Simulation summary

When PdAgZnAl [F-43m] is calculated with PET-OMat-S (machine-learned potential), the isotropic shear modulus μ (Hill approximation) is 33.56 GPa, the Young's modulus E in the Hill approximation is 92.13 GPa, the C11 is 136.6 GPa, the C12 is 112.3 GPa, the C44 is 64.36 GPa and the ν_VRH is 0.372.